[DFT (PBEsol)] amorphous SiO2 with 4.1 OH per nm², band of the Si-O stretch of OH bonded to Hf and Si (one mode per cell) at the reacting site after the step O-H* + (O)2Hf(NEtMe)2* → (O)3Hf(NEtMe)* + HNEtMe (earlier: Hf(NEtMe)4 binds at O-H and loses NEtMe as HNEtMe, then the grafted group loses NEtMe as HNEtMe to another O-H), 1.5 nm² cell (remark: such values missed their lab check in r2SCAN+rVV10; one small patch, and a learned potential made the glass; the product may have lower forms): harmonic wavenumber = 842 cm-1